Calculated properties

Crystal & Symmetry & Case & Theory & Remark & Result & experiment \\
\hline
Cd$_{3}$BeS$_{2}$Se$_{2}$ & No. 35 & neutral beryllium self-interstitial, 32-atom cell, from the pure elements & PET-MAD-S 1.6 (machine-learned potential) & - & E$_{form}$ 2.39 eV & - \\
hcp Al & P63/mmc & (10-10) surface, 19.7 Å film & DFT-PBE & - & specific surface energy 0.80 J/m^2 & Al (Fm-3m): mean surface energy = 1.14 J/m² (at 23-32% of melting temperature, possibly oxidized surface, void annealing) \\
Te & No. 152 & substitutional iodine impurity, 1 in 27 & DFT-PBE & doubtful: the k-mesh, or the interpolation on it, may be too coarse & ΔE$_{sub}$ 0.02 eV & - \\
nickel silicide (NiSi) & No. 59 & gold atom occupying a nickel lattice site, 1 in 16 & DFT (r2SCAN) & - & DOS near E$_{F}$ (about ±0.4 eV) 0.318 states/eV per atom & - \\
SnSiO4 & I41md & - & mBJ & - & hole conductivity effective mass (directional harmonic mean) 1.614 mₑ & - \\
B1 HfC & - & (110) surface, 9.9 Å film & WC & doubtful: it includes the strain energy of another functional's geometry & specific surface energy 3.83 J/m^2 & HfC (phase not stated): mean surface energy = 2.13 J/m² (1723 K, multiphase equilibrium) \\
YAl2Ge2 & P-3m1 & neutral Al-on-Y antisite, 30-atom cell, from the pure elements & AM05 & doubtful: it includes the strain energy of another functional's geometry & E$_{form}$ 2.93 eV & - \\
BiPd & P63/mmc & neutral Bi vacancy, 32-atom cell, Pd-rich & DFT-PBE & doubtful: it includes the strain energy of another functional's geometry & E$_{form}$ 1.08 eV & - \\